Calculated properties

rev-vdW-DF2 gives substrate-free 1L-InSe with one adsorbed Li atom a lowest-energy charge state for a mid-gap Fermi level of 1 e. dielectric-dependent range-separated hybrid r2SCAN gives the V_Zr center (V = vanadium) in free-standing monolayer ZrS2 (1T polytype) a lowest-energy charge state for a mid-gap Fermi level of -1 e, a maximum stable charge state of 2 e and a most negative stable charge state of -2 e. r2SCAN+rVV10 gives substitutional C at the B site with an adjacent H adatom in a freestanding h-BN monolayer a lowest-energy charge state for a mid-gap Fermi level of 0.00 e. r2SCAN+rVV10 predicts that Se on S's site in free-standing monolayer 2H-WS2 has a lowest-energy charge state for a mid-gap Fermi level of 0.00 e. rev-vdW-DF2 gives a V atom in place of Mo in an isolated MoS2 monolayer (2H polytype) with both in-plane lattice constants expanded by 2% a lowest-energy charge state for a mid-gap Fermi level of -1 e. rev-vdW-DF2 gives an adatom of F on free-standing monolayer 2H-WSe2 a lowest-energy charge state for a mid-gap Fermi level of -1 e. r2SCAN+rVV10 predicts that W on S's site in free-standing monolayer WSSe (Janus 2H) has a lowest-energy charge state for a mid-gap Fermi level of 0.00 e. dielectric-dependent range-separated hybrid r2SCAN gives the Au adatom adsorbed above the outer Se atomic plane of free-standing monolayer Janus 2H-MoSSe a lowest-energy charge state for a mid-gap Fermi level of 0.00 e, a maximum stable charge state of 1 e and a most negative stable charge state of -1 e. dielectric-dependent range-separated hybrid r2SCAN predicts that Zr-site Re in free-standing 1T-ZrSe2 single layer has a lowest-energy charge state for a mid-gap Fermi level of 0.00 e, a maximum stable charge state of 0.00 e and a most negative stable charge state of -2 e. r2SCAN+rVV10 predicts that Se at the Sn site of monolayer SnSe in its puckered, phosphorene-type phase (free-standing) has a lowest-energy charge state for a mid-gap Fermi level of -2 e. dielectric-dependent range-separated hybrid r2SCAN predicts that Sn-site Bi in free-standing 1T-SnS2 single layer has a lowest-energy charge state for a mid-gap Fermi level of 0.00 e, a maximum stable charge state of 1 e and a most negative stable charge state of -1 e. rev-vdW-DF2 gives Ni adatom on a freestanding 2H-MoTe2 monolayer a lowest-energy charge state for a mid-gap Fermi level of 0.00 e. hybrid DFT (HSE06) predicts that Fe on Se's site in free-standing monolayer 2H-MoSe2 has a lowest-energy charge state for a mid-gap Fermi level of 0.00 e, a maximum stable charge state of 1 e and a most negative stable charge state of -1 e. rev-vdW-DF2 predicts that Hf-site Si in free-standing 1T-HfS2 single layer has a lowest-energy charge state for a mid-gap Fermi level of 0.00 e. dielectric-dependent range-separated hybrid r2SCAN gives Zn at the Sn site of monolayer SnS in its puckered, phosphorene-type phase (free-standing) (remark: a charge is only barely stable) a lowest-energy charge state for a mid-gap Fermi level of 0.00 e, a maximum stable charge state of 2 e and a most negative stable charge state of -2 e. r2SCAN+rVV10 gives Sn-site Se in free-standing 1T-SnSe2 single layer a lowest-energy charge state for a mid-gap Fermi level of 0.00 e. hybrid DFT (HSE06) gives S_i (within the layer) in free-standing single-layer GaS a lowest-energy charge state for a mid-gap Fermi level of 0.00 e and a one and only stable charge state of 0.00 e. dielectric-dependent range-separated hybrid r2SCAN predicts that an isolated Pt adatom on a free-standing β-As monolayer (remark: a charge is only barely stable) has a lowest-energy charge state for a mid-gap Fermi level of 0.00 e, a maximum stable charge state of 1 e and a most negative stable charge state of -2 e. rev-vdW-DF2 predicts that an unsupported puckered GeSe monolayer with two adjacent Se atoms removed from the same plane has a lowest-energy charge state for a mid-gap Fermi level of 0.00 e.